DFT results

Sn on Hf's site next to W on Hf's site in monoclinic HfO2 (P21/c) (charge 0, spin 1, about C1 symmetry, nucleus: Hf with 7 O at 2.04 to 2.25 Å, 3.41 Å from the atom with the most spin) was studied in PBEsol on HSE06 geometries (remark: hardly checked against measurements for such a metal; the isotropic part lacks core polarization), where its ¹⁷⁷Hf isotropic hyperfine parameter a_iso equals 7.19 MHz and its ¹⁷⁷Hf dipolar HFC A_dip (A∥ = A_iso + 2A_dip) equals 0.22 MHz. Within PBEsol on HSE06 geometries, C on O's site next to Y on Zr's site in HfZrO4 (Pc) (polar orthorhombic phase, Hf and Zr in alternate (001) planes, charge +2, spin 1/2, on the O site with 2 Hf and 2 Zr at a mean 2.19 Å, about C1 symmetry, nucleus: Hf with 6 O at 2.02 to 2.30 Å and 1 C at 2.26 Å, 2.26 Å from the atom with the most spin) (remark: the isotropic part lacks core polarization) is found to have a ¹⁷⁷Hf isotropic hyperfine parameter a_iso of 36.9 MHz and a ¹⁷⁷Hf dipolar HFC A_dip (A∥ = A_iso + 2A_dip) of 10.4 MHz.